r²SCAN+SOC predicts that a neutral B interstitial in Sc6ZnIn (P4/mmm) (32-atom cell, from the pure elements) (remark: doubtful: it includes the strain energy of another functional's geometry) has a ΔEf of -0.4 eV.